Calculated properties

tetragonal MnFeNi in #107, (110) surface, 3.4 Å thick film by PBEsol => mean distance to the nearest neighbour 2.388 Å, distance between the film's outermost nuclei 2.065 Å, shortest distance between two atoms 2.369 Å
Al4As3Sb in Amm2 by SevenNet-0 (machine-learned potential) => formation energy -0.40 eV per atom
calcite-type zinc carbonate, neutral zinc vacancy defect (v_Zn), calculated in a cell of 40 atoms by PBE+D3 => net spin moment of the cell 1.919 μB, largest spin moment on one atom 0.074 μB
trigonal Ge7Si5 in #156, bismuth dopant on a silicon site (Bi_Si) (site 4 of 5), sublattice concentration 1/15 by LDA (remark: doubtful: it includes the strain energy of another functional's geometry) => substitution energy 1.38 eV
tetragonal cupric oxide (CuO) in #131, (101) surface, 10.1 Å thick film by vdW-DF2 (remark: doubtful: it includes the strain energy of another functional's geometry) => surface energy 0.73 J/m²
cubic Mg3Sb2P4 in #215, neutral antimony vacancy defect (v_Sb) (site 1 of 2), calculated in a cell of 36 atoms by PBEsol => density of states within about 0.4 eV of the Fermi level 0.226 states/eV per atom
TiMoN2 in P-3m1, (10-10) surface, 7.4 Å film by PBEsol => mean distance to the nearest neighbour 2.069 Å, distance between the film's outermost nuclei 6.121 Å, shortest distance between two atoms 1.984 Å
trigonal CdHgSTe in #156, (11-20) surface, 4.3 Å thick film by PBE => electron affinity 3.49 eV